[r2SCAN] niobium nickel boride NbNi2B2 (Pmmn), (1 1 1)-oriented surface: work function φ = 4.6 eV
[r2SCAN+D4] Sb8Te3 (R-3m), (01-18) surface: work function φ = 4.2 eV
[r2SCAN] Ni-Al compound Ni2Al (P-3m1), (11-20)-oriented surface, no spin: work function φ = 4.9 eV
[r2SCAN] Ti2GaC MAX phase (P6_3/mmc), (10-10)-oriented surface: work function φ = 4.0 eV
[r2SCAN] La3InTe2 (Immm), (103) surface: work function φ = 3.2 eV
[r2SCAN] Ti-Zn-Ga compound TiZnGa2 (P4/mmm), (1 1 1)-oriented surface: work function φ = 4.6 eV
[r2SCAN] tungsten hemiboride (I4/mcm), (2 1 1)-oriented surface: work function φ = 4.8 eV
[r2SCAN] Ta2Mn3Ir (R-3m), (10-17) surface: work function φ = 4.0 eV
[r2SCAN+rVV10] zirconium oxide Zr2O (P-31m), (0001)-oriented surface: work function φ = 3.9 eV
[r2SCAN] niobium cobalt germanide Nb2Co3Ge (P6_3/mmc), (11-22)-oriented surface: work function φ = 4.3 eV
[r2SCAN] praseodymium rhodium silicide PrRhSi2 (Cmcm), (1 0 1)-oriented surface: work function φ = 4.1 eV
[r2SCAN+rVV10] Sc-Cu-Ag compound Sc5Cu4Ag (P4/mmm), (1 0 5)-oriented surface: work function φ = 3.7 eV
[r2SCAN] Sc-Pt-Al compound ScPtAl (Pnma), (1 0 1)-oriented surface: work function φ = 3.6 eV
[r2SCAN+rVV10] Ba-Mg compound Ba2Mg7 (R-3m), (0001)-oriented surface: work function φ = 2.4 eV
[r2SCAN] Ni-Pt compound Ni2Pt3 (P-1), (0 1 2)-oriented surface: work function φ = 5.0 eV
[r2SCAN] Fe2Ni3 (C2/m), (20-1) surface: work function φ = 4.0 eV
[r2SCAN] iron cobalt germanide Fe5Co4Ge (C2/m), (0 0 1)-oriented surface: work function φ = 4.6 eV
[PBEsol] tantalum molybdenum nitride TaMoN (P4/nmm), (0 0 1)-oriented surface: work function φ = 2.7 eV
[r2SCAN+rVV10] Nb-Mo compound Nb3Mo7 (C2/m), (4 0 1)-oriented surface: work function φ = 3.9 eV
[r2SCAN] Heusler Cu2HfAl, (3 3 1)-oriented surface: work function φ = 4.1 eV
[r2SCAN] praseodymium monosilicide (Pnma), (1 0 1)-oriented surface: work function φ = 2.4 eV
[PBEsol] TlCu4Se3 (P4/mmm), (101) surface: work function φ = 4.5 eV
[LDA] Ta-Ga compound TaGa3 (I4/mmm), (1 1 2)-oriented surface: work function φ = 4.7 eV
[r2SCAN] Li-Ru-Al compound LiRu3Al4 (Pmmm), (0 1 1)-oriented surface: work function φ = 3.0 eV
[r2SCAN] Ho-Tl-Ga compound Ho6TlGa2 (Immm), (1 1 1)-oriented surface: work function φ = 3.5 eV
[r2SCAN+rVV10] hafnium zinc oxide Hf3ZnO (Cmcm), (1 3 0)-oriented surface: work function φ = 4.0 eV
[r2SCAN] Co-In compound CoIn8 (P-62m), (0001)-oriented surface: work function φ = 3.8 eV
[r2SCAN] Mn-Pd-Cu compound Mn2Pd6Cu (P4_2/mnm), (0 0 1)-oriented surface: work function φ = 4.6 eV
[r2SCAN] manganese boride Mn5B3 (I4/mcm), (1 0 2)-oriented surface: work function φ = 4.4 eV
[r2SCAN+rVV10] Sc-Au-Sn compound Sc2Au2Sn (P4/mbm), (3 1 0)-oriented surface: work function φ = 4.2 eV
[r2SCAN] Hf-Pd-Au compound HfPdAu2 (Pmmn), (0 2 1)-oriented surface: work function φ = 4.6 eV
[r2SCAN] niobium digermanide (P6_222), (10-11)-oriented surface: work function φ = 4.6 eV